Computed values

formula  space group  system  theory  result
FeIr3  P4/mmm  -  BLYP  net magnetization 0.00 μB per atom
In4BAs2PSb2  Cm, no. 8  -2.4% biaxial strain parallel to (001)  r²SCAN+D3(BJ)-ATM  E_strained − E_unstrained 10.89 meV/atom; average in-plane normal stress (+ tensile, − compressive) -2.802 GPa
Ti6Ni4InGa  I4/mmm  -  PET-OMat-S (machine-learned potential)  G_H 37.96 GPa; VRH Young's modulus 103.2 GPa; max. Γ phonon freq. (computed cell) 297.8 cm⁻¹; formation energy referenced to the P4/mmm phases of Ti3Ni2Ga and Ti3Ni2In 11.76 meV/atom; Hill-averaged Poisson ratio 0.359; aggregate compressional wave velocity V_P 5.142 km s⁻¹
TiSi4C5  P3m1, no. 156  -  HSE  calculated E_g 1.68 eV
CaCu3Si  I4mm, no. 107  lattice fixed to that of CaPt3Si  r²SCAN  electron-phonon resistivity at 300 K 26.5 μΩ-cm
SrMg2TeO6  R-3, no. 148  5 GPa  DD-RSH-CAM  calculated minimum direct band gap 7.649 eV
NiInCu2  I-4m2, no. 119  -  MACE-MPA-0 (machine-learned potential)  enthalpy of formation -0.02 eV per atom
GaBPSb  I212121, no. 24  -  MACE-MPA-0 (machine-learned potential)  B_0 76 GPa
rock salt tin arsenide  Fm-3m, no. 225  2 GPa  PBEsol+SOC  calculated E_g 0.00 eV
TaAu  P4/nmm, no. 129  -  GGA-PBEsol  average volume per atom 17.2 A^3/atom
Pt3In4  R-3m, no. 166  -  MACE-MPA-0 (machine-learned potential)  lowest ω_opt(Γ) (< 0 if imaginary) 39.87 cm⁻¹
InGe2Sb  I-42d  -  GGA-PBEsol  lowest ω_opt(Γ) (< 0 if imaginary) 42.48 cm⁻¹